DD-PBE0 on HSE06 geometries gives a Co-for-Si substitution (Co_Si) in beta-silicon carbide (3C polytype, charge 0, spin 1/2, about Cs symmetry, nucleus: Si with 4 C at 1.88 to 1.90 Å, 3.08 Å from the atom with the most spin, mean of 2 alike, the lower in isotropic coupling's size of 2 such) a Voronoi spin population of the atom of 0.001 electrons.

r2SCAN on HSE06 geometries predicts that the Se–Sb complex (Se_Si–Sb_Si) in diamond cubic silicon (charge 0, spin 1/2, about C3v symmetry, nucleus: Si with 4 Si at 2.36 Å, 3.67 Å from the atom with the most spin, mean of 6 alike) (remark: probably depends on the cell's size) has a Voronoi spin population of the atom of 0.012 electrons.